Co₃CuAl₂ (P4mm, #99), -1.5% (001) biaxial strain by r²SCAN -> total magnetic moment per atom 0.49 μB/atom
BiAlO₃ (P4mm, #99), external pressure of 10 GPa by PBEsol (remark: without LO-TO splitting) -> top zone-centre optical mode 758 1/cm
Ca₂AsPS₆ (R3, #146) by r²SCAN+D3(BJ) -> calculated Eg^dir 2.771 eV
CaLuZn (I4mm, #107) by PBEsol (remark: without LO-TO splitting) -> top zone-centre optical mode 162 1/cm